Computed values

TiRuIrGa in F-43m, cubic / r2SCAN / centroid of the Ti-projected phonon DOS 263 1/cm / centroid of the Ru-projected phonon DOS 191 1/cm / centroid of the Ir-projected phonon DOS 139 1/cm / centroid of the Ga-projected phonon DOS 193 1/cm
Gd7CoI12 in P1 / r2SCAN+rVV10 / centroid of the phonon DOS 91 1/cm / first-moment Debye temperature 175 K / largest phonon DOS gap 65 1/cm / vibrational energy at 0 K 17.0 meV per atom / constant-volume specific heat capacity at 298 K 0.182 J/g·K
silver diphosphide in P21/c, monoclinic / r2SCAN / centroid of the Ag-projected phonon DOS 83 1/cm / centroid of the P-projected phonon DOS 303 1/cm
Ni2ZrSnO6 in R3, rhombohedral / r2SCAN+U / centroid of the Ni-projected phonon DOS 220 1/cm / centroid of the Zr-projected phonon DOS 218 1/cm / centroid of the Sn-projected phonon DOS 211 1/cm / centroid of the O-projected phonon DOS 444 1/cm